Simulation summary

Calculations on a Rh$_3$Si$_2$(0001) slab (P$\bar{3}$m1) (slab thickness = 10.1 Å) with PBE (remark: doubtful: it includes the strain energy of another functional's geometry) yield a surface energy per unit area of 1.68 J m⁻². With PET-OMAD-S (machine-learned potential), we obtain for the (11-20) surface of Al2O3 (R3m) (9.1 Å film) a surface energy per unit area of 1.65 J m⁻². Experiment gives Al2O3 (phase not stated) a mean surface energy of 0.905 J/m² (face). With SevenNet-l3i5 (machine-learned potential), we obtain for an AsP(11$\bar{2}$0) slab (R3m) (slab thickness = 16.3 Å) a surface energy per unit area of 0.48 J m⁻². With PBE, we obtain for a B2 RuSc(110) slab (Pm$\bar{3}$m) (slab thickness = 13.4 Å) (remark: doubtful: it includes the strain energy of another functional's geometry) a surface energy per unit area of 1.77 J m⁻². Calculations on the (010) surface of AgPS3 (C2/m) (13.5 Å film) with RPBE (remark: doubtful: it includes the strain energy of another functional's geometry) yield a surface energy per unit area of 0.07 J m⁻². With PBE, we obtain for an Al$_2$AsSb(100) slab (P$\bar{4}$m2) (slab thickness = 14.8 Å) a surface energy per unit area of 0.59 J m⁻². Calculations on a HgMgTe$_2$(11$\bar{2}$0) slab (R3m) (slab thickness = 4.6 Å) with revTPSS (remark: doubtful: it includes the strain energy of another functional's geometry) yield a surface energy per unit area of 0.19 J m⁻². Calculations on a PbGeCSi(11$\bar{2}$0) slab (R3m) (slab thickness = 5.8 Å) with PBE yield a surface energy per unit area of 0.90 J m⁻². Calculations on an InKTe$_2$(101) slab (I4/mcm) (slab thickness = 11.3 Å) with AM05 yield a surface energy per unit area of 0.33 J m⁻². Calculations on the (110) surface of CoNiCu (Imm2) (10.1 Å film) with optB88-vdW yield a surface energy per unit area of 2.15 J m⁻². Calculations on the (001) surface of Ta2NbC3 (Immm) (14.2 Å film) with LDA (remark: doubtful: it includes the strain energy of another functional's geometry) yield a surface energy per unit area of 4.02 J m⁻². Calculations on a Ti$_5$WC$_6$(100) slab (C2/m) (slab thickness = 19.2 Å) with SevenNet-l3i5 (machine-learned potential) yield a surface energy per unit area of 1.83 J m⁻².